Computed values

Q: What does DFT-r2SCAN give for Te in Rh at 700 K?
A: The free energy of grain boundary segregation is -0.919 eV, the strongest segregation energy is -1.118 eV and the misfit volume ΔV is 6.102 Å3.